DFT results

According to RPA@PBEsol, Ir₂NiCo (space group P4/mmm, tetragonal) (remark: doubtful: it includes the strain energy of another functional's geometry) has an energy of mixing from CoIr3 and CoNi3 in the Pm-3m structure of 43.51 meV/atom.